Simulation summary

| formula | symmetry | method | total magnetic moment per atom [μ_B/atom] |
|---|---|---|---|
| MnVF6 | P-1 | r²SCAN+U | 0.8 |
| potassium hexafluororhodate(IV) | P-3m1 | r²SCAN | 0.0 |
| Ga4IrNiCo2 | R-3m | r²SCAN | 0.0 |
| Y5Si2Te2 | Cmce | r²SCAN+rVV10 | 0.2 |
| Ba2CeYO5 | Cmc21 | r²SCAN+U | 0.0 |
| tetragonal copper manganese arsenide | P4/nmm | r²SCAN | 0.0 |
| ZnNi3Mn2 | P4/mmm | r²SCAN | 1.6 |
| Pu2MgCuO8 | Cmmm | r²SCAN | 0.2 |
| CrBa2Cl6 | P2_1/c | r²SCAN+U+rVV10 | 0.4 |
| VCo2Se4 | C2/m | r²SCAN | 0.4 |
| Cr4InCuS8 | F-43m | r²SCAN | 0.0 |
| CdCuAg2Cl6 | P1 | r²SCAN | 0.0 |
| V2RuPt | C2/m | r²SCAN | 0.0 |
| AgPd8 | I4/mmm | r²SCAN | 0.2 |
| CuPt2Ni3 | C2/m | r²SCAN | 0.5 |
| MgFeP4O12 | C2/c | r²SCAN+U | 0.0 |